formula, space group, theory, energy of mixing from SiO2 and GeO2 in the P1 structure [meV/atom]
SiGe3O8, "P1, No. 1", MACE-MPA-0 (machine-learned potential), 8.528